amorphous phase of In-Ga-Zn-O with 5:1:6 cation stoichiometry, In atom (bonded to 5 O; to 6 O without the defect; 3.26 Å from the defect) at interstitial H (charge -1; as a hydroxyl; nearest metals Zn at 2.3 Å, Zn at 2.4 Å, Zn at 2.8 Å, Zn at 2.8 Å and In at 2.8 Å) by HSE06 on r2SCAN geometries (remark: such values missed their lab check, which had only other elements; a learned potential made the glass; it may ionize in a larger cell; metals trap two of the electrons, and in HSE06 such forms are almost never as stable as charge +1; includes a lasting rearrangement of the glass) → C_Q(¹¹⁵In) 304 MHz
homogeneous gas-phase ligand metathesis InF3 + SiH3N(CH3)2 → In(N(CH3)2)F2 + SiH3F by ωB97X-D3(BJ) → bond length r(In–F) (reactant 1, reacting bond) 1.92 angstrom, Mayer bond index for the In-F bond that reacts in the first reactant 0.91, q_Hirshfeld(In) in the first reactant 0.99 e, length of the reacting Si–N bond in the second reactant 1.72 angstrom, Si–N Mayer bond order in the second reactant (reacting bond) 1.11, Hirshfeld charge on Si in the second reactant 0.34 e
amorphous phase of In-Ga-Zn-O with 4:1:1 cation stoichiometry, O atom (bonded to 2 In and 1 Ga; 3.84 Å from the defect) at an O vacancy holding one H (charge -1; as H on metal; the missing O was bonded to 2 In, 1 Ga and 1 Zn; nearest metals Zn at 1.8 Å, In at 1.8 Å, Zn at 2.5 Å, In at 2.7 Å and In at 3.5 Å) by LAK on r2SCAN geometries (remark: such values missed their lab check; a learned potential made the glass; it may ionize in a larger cell; metals trap two of the electrons, and in HSE06 such forms are almost never as stable as charge +1) → ¹⁷O NMR quadrupolar coupling parameter C_Q 4.67 MHz
amorphous SiO2 with 1.4 free OH per nm², etch step (*O)3Si(OH) + HF(g) → (*O)2SiF(OH) + *OH (HF breaking the Si-O back bond), at the Si that starts bonded to O at 1.62, O at 1.63, O at 1.65 and O at 1.66 Å, whose 1.66 Å bond breaks, 1.45 nm² cell by HSE06-D3(BJ)//r2SCAN+rVV10 (remark: r2SCAN+rVV10 missed its lab check on barriers; one patch of a glass that a learned potential made; one site of one small amorphous model; the surface is metastable, as it has a lower form) → activation energy from the adsorbed state 0.79 eV, saddle-point energy relative to the separated-reactant asymptote 0.42 eV, backward barrier 2.35 eV
wurtzite GaN containing 33.3 at.% dysprosium relative to total cations, zero stress, one Ga32Dy16N48 special quasirandom structure (SQS) by r2SCAN+rVV10 (remark: not checked against measurements) → low-frequency dielectric constant for E ⊥ c, clamped cell 11.43, ε_∥(0) for E ∥ c at fixed strain 14.43
polar o-ZrO2 co-doped on the cation sublattice with Sc (12.5%) and Ta (12.5%), zero stress, one Zr24Sc4Ta4O64 special quasirandom structure (SQS) by r2SCAN+rVV10 → Sc effective coordination number 6.6, mean interatomic distance from Sc to its bonded neighbors 2.155 angstrom, Zr effective coordination number 6.7, mean interatomic distance from Zr to its bonded neighbors 2.142 angstrom, Ta effective coordination number 6.5, mean interatomic distance from Ta to its bonded neighbors 2.041 angstrom
Cu2O(100) slab with 5.6 bridge-bonded OH per nm² (native Cu oxide model), tetrakis(dimethylamido)hafnium adsorbed on a full inhibitor layer of aniline (bound by aniline + OH* → C6H6N* + H2O; 4.2 per nm²), 1.43 nm² surface unit cell, gas-phase pressure of 10 Pa by transition-state theory on r2SCAN+rVV10 (remark: not checked against measurements; with estimated vibrations) → log10 θ_eq of the intact molecule at 250 °C, neglecting reactions -8.9
gaseous Ni(MeCp)2, name: bis(methylcyclopentadienyl)nickel by B2GP-PLYP-D3(BJ)//ωB97X-D3(BJ) (remark: not checked against measurements) → EA_adiab 1.15 eV